Calculated properties

Within r²SCAN, Ca4La4IrRu intermetallic in #139 (remark: doubtful: the cell and its end members may not have kept one structure) is found to have an energy of mixing from Ca2La2Ru and Ca2La2Ir in the P4/mmm structure of 5.403 meV/atom.